Formula & Symmetry & System & Method & Result \\
\hline
TiZrS$_4$ & P$\bar{3}$m1, #164 & (0001) biaxial strain, ε = +1.2% & CHGNet 0.3.0+D3(BJ) (machine-learned potential) & ΔE vs. the undeformed cell 1.569 meV per atom; mean biaxial stress (tension positive) 1.218 GPa \\
cubic diamond (carbon) & - & +4.5% [001] uniaxial strain & DFT-PBEsol & ΔE vs. the undeformed cell 35.45 meV per atom; uniaxial normal stress (compression negative) 45.05 GPa \\
berthierite (FeSb$_2$S$_4$) & - & -2.4% [100] uniaxial strain & PET-OMat-S (machine-learned potential) & ΔE vs. the undeformed cell 1.863 meV per atom; uniaxial normal stress (compression negative) -1.238 GPa \\
NiPtF$_6$ & R$\bar{3}$, #148 & (0001) biaxial strain, ε = +0.75% & PET-OMat-S (machine-learned potential) & ΔE vs. the undeformed cell 0.196 meV per atom; mean biaxial stress (tension positive) 0.316 GPa \\
GeSiO$_4$ & C222$_1$, #20 & +1% [001] uniaxial strain & PET-OMat-S (machine-learned potential) & ΔE vs. the undeformed cell 0.178 meV per atom; uniaxial normal stress (compression negative) 0.402 GPa \\
GeSiN$_2$O & Cm, #8 & +1.5% [010] uniaxial strain & DFT-PBE & ΔE vs. the undeformed cell 1.736 meV per atom; uniaxial normal stress (compression negative) 3.085 GPa \\
WIrO4 & Cmmm & -2.4% uniaxial strain along [010] & PET-OMat-S (machine-learned potential) & ΔE vs. the undeformed cell 8.512 meV per atom; uniaxial normal stress (compression negative) -9.926 GPa \\
GeSc$_2$Se$_2$Te$_2$ & Imm2, #44 & -1% [010] uniaxial strain & DFT-PBEsol & ΔE vs. the undeformed cell 1.370 meV per atom; uniaxial normal stress (compression negative) -1.582 GPa \\
Ba3HfTi2O9 & Cm & -0.75% biaxial strain in the (001) plane & DFT-PBEsol & ΔE vs. the undeformed cell 1.649 meV per atom; mean biaxial stress (tension positive) -2.551 GPa \\
K$_2$NiAs$_2$ & Cmcm, #63 & (100) in-plane biaxial strain of +2.4%, no out-of-plane cell relaxation & DFT (LDA) & ΔE vs. the undeformed cell 5.872 meV per atom; mean biaxial stress (tension positive) 1.591 GPa \\
MgAl2S2Se2 & I41md & +1.2% biaxial strain in the (001) plane & PET-OMAD-S (machine-learned potential) & ΔE vs. the undeformed cell 1.287 meV per atom; mean biaxial stress (tension positive) 0.779 GPa \\
anatase TiO2 & I41/amd & +3% biaxial strain in the (001) plane, other dimensions held & CHGNet 0.3.0+D3(BJ) (machine-learned potential) & ΔE vs. the undeformed cell 26.55 meV per atom; mean biaxial stress (tension positive) 11.69 GPa \\